DFT results

Crystal & Symmetry & System & Method & Calculated energy gap [eV] \\
\hline
K3NaMnCl6 & R-3c & spins ferromagnetic & LDA & 1.7 \\